Calculated properties

β-Si₃N₄, C–B complex (C_N–B_Si), charge +1, spin 1/2, on the N site with 3 Si at a mean 1.73 Å, about C1 symmetry, nucleus: Si with 3 N at 1.72 to 1.73 Å and 1 C at 1.88 Å, 1.88 Å from the atom with the most spin; r²SCAN on HSE06 geometries; spin-up minus spin-down electron count in the atom's Voronoi cell: 0.004 electrons